First-principles data

Formula & Space group & System & Functional & Remark & Result \\
\hline
Au2GeSb(11-20) slab & R-3m & slab thickness = 7.9 Å & HSE06 hybrid DFT & - & E_vac − EF 4.7 eV \\
Pt2Pd & I4/mmm & - & DFT-LDA & - & DOS within ~0.2 eV of EF 1.941 states/eV per atom; average Fermi velocity 3.338 10⁵ m/s \\
Si2Te3S & P1 & - & HSE06+D3(BJ) & - & volume per atom 30 Å^3/atom \\
MgLa2Zn(110) slab & P4/mmm & slab thickness = 10.7 Å & HSE06 hybrid DFT & - & DOS within ~0.2 eV of EF 0.602 states/eV per atom \\
YLuGe2O7 & C2 & H_i^×, 33-atom supercell, elemental reference states & r2SCAN meta-GGA & doubtful: it includes the strain energy of another functional's geometry & E_f 2.5 eV \\
rocksalt HfC & - & Mg_Hf, sublattice concentration 1/16 & r2SCAN meta-GGA & - & DOS within ~0.4 eV of EF 0.229 states/eV per atom \\
HfTa2Zr3GaBi2 & Amm2 & - & AM05 & doubtful: the reference from which the result counts may be unsound & excess enthalpy over a mechanical mixture of P-62m Hf3Zr3GaBi2 and P-62m Ta3Zr3GaBi2 -1.598 meV per atom \\
RbPtO6I & P312 & - & r2SCAN meta-GGA & - & formation energy from the elements -0.8 eV atom⁻¹ \\